With HSE, we obtain for GeSi2 (space group C2/m) (under biaxial strain of +3% in the (001) plane) a calculated band gap of 0.66 eV.
With PBEsol+SOC, we obtain for a sheet of TiReS4 (+0.75% biaxial strain in its plane) a workfunction of 5.84 eV.
With GGA-PBE, we obtain for HgO2Zn (space group Cmmm) a distance from zinc to the furthest atom in its first coordination sphere of 2.017 Å.
Calculations on GeSc4Te7 (space group P-3m1) with rev-vdW-DF2 yield an average volume per atom of 29.2 A^3/atom.
With GGA-PBEsol, we obtain for Co4GeSi3 (space group R3) an average volume per atom of 10.9 A^3/atom.
Calculations on GaAl4P5 (space group Cm) (-2% biaxial strain in the (001) plane) with GGA-PBEsol yield a calculated band gap of 1.24 eV.
Calculations on Ca2F12TaY (space group C222) with PET-MAD-S 1.6 (machine-learned potential) yield an average volume per atom of 13.0 A^3/atom.
Calculations on C5NbTa2Ti2 (space group R3m) (under biaxial strain of -0.5% in the (0001) plane) with GGA-PBE yield a strain along the (0001) plane normal of 0.318 %.
Calculations on BGaP2 (space group P-4m2) with HSE06@PBE yield a calculated band gap of 1.08 eV.
With SevenNet-l3i5 (machine-learned potential), we obtain for O4SiZr (space group F-43m) a B0 of 103 GPa. As measured, O4SiZr (zircon, I41/amd) has a bulk modulus of 223.9 GPa (298 K, adiabatic).
With GGA-PBEsol, we obtain for Al4As3P (space group Pmm2) (under biaxial strain of -0.8% in the (001) plane) a distance from phosphorus to the furthest atom in its first coordination sphere of 2.390 Å and a strain along the (001) plane normal of 0.812 %.
Calculations on Re2SSe3 (space group P3m1) with PBE+D3(BJ) yield an electronic density of states near the Fermi level (within about 0.4 eV) of 0.703 states/eV per atom.
Calculations on CsCl-type CuTi with LDA yield a mean magnitude of the group velocity on the Fermi surface of 2.052 10⁵ m/s and a max. atomic spin moment ms of 0.243 μ_B.
With LDA, we obtain for a two-dimensional structure of PtS8SnZr2 a conduction band minimum below the vacuum level of 5.60 eV.
With GW (G0W0@PBE), we obtain for AlNbO4 (space group Cmmm) (+3% uniaxial strain along [001]) a calculated band gap of 3.16 eV.
Calculations on monoclinic InSe (space group C2/m) with rev-vdW-DF2 yield a Hill shear modulus of 14.45 GPa, an E_VRH of 36.47 GPa, a total-energy difference E − E_R3m of 7.28 meV/atom and a Voigt-Reuss-Hill Poisson ratio ν_VRH of 0.261.